Calculated properties

* Y4Ni3RuGa in Cm: mBEEF (remark: doubtful: it includes the strain energy of another functional's geometry) enthalpy of mixing ΔH_mix from the C2/m end members Y₄Ni₄Ga and Y₄Ru₄Ga -14.55 meV per atom